Simulation summary

When hexagonal AgCuMn₂O₄ (P6̄m2, hexagonal) is calculated with DFT (PBEsol) (remark: not the ground state), the C44 is 15.66 GPa and the largest local spin magnetic moment μ_spin is 3.453 Bohr magnetons.
When O1-NiO₂ (P3̄m1, trigonal) is calculated with HSE06+D3(BJ) (remark: without LO-TO splitting), the highest optical phonon frequency at Γ is 722 cm^-1.
When CsCl-type VRu (+2% biaxial strain in the (110) plane) is calculated with PET-OMat-S (machine-learned potential), the E(ε) − E(0) is 10.02 meV/atom and the mean in-plane stress (negative in compression) is 5.747 GPa.
When rhombohedral IrRh₃P₄S₄ (R3, rhombohedral) is calculated with RS-DDH, the theoretical bandgap energy is 2.01 eV.
We ran hybrid DFT (HSE06) on rhombohedral Co₃IrSb₄Te₄ (R3, rhombohedral) and found that its volumetric mass density is 9.195 g/cm^3, its average nearest-neighbour interatomic distance is 2.577 Å, its unit-cell edge length a is 8.885 Å, its c lattice constant is 10.83 Å, its mean interatomic distance between iridium and its 6 nearest neighbouring atoms is 2.644 Å and its mean interatomic distance between cobalt and its 6 nearest neighbouring atoms is 2.578 Å.
When monoclinic MgPb₅SSe₅ (P2/m, monoclinic) (+4.5% biaxial strain in the (001) plane) is calculated with mTASK, the theoretical bandgap energy is 1.30 eV.
We ran DFT (PBEsol) on In2Al2AsSb3 (P3m1) and found that its bulk modulus B is 51 GPa.
We ran hybrid DFT (HSE06) on tetragonal SrNiSi (P4/nmm, tetragonal) and found that its mean atomic volume is 23.5 Å3/atom.
We ran DFT-LDA on ZrTiTe4 (P2/m) (-1.2% biaxial strain in the (100) plane) and found that its mean atomic volume is 26.5 Å3/atom.
We ran HSE06+D3 on orthorhombic SeO₂ (Pmc2₁, orthorhombic) and found that its first-shell O bond distance (max.) is 1.791 Å.
We ran DFT (PBEsol) on Sr2PtSe (P4/mmm) (remark: without LO-TO splitting) and found that its highest optical phonon frequency at Γ is 157 cm^-1.
When monoclinic InBiS₂ (P2/c, monoclinic) is calculated with DFT-LDA, the DOS within ~0.2 eV of E_F is 0.141 states/eV per atom.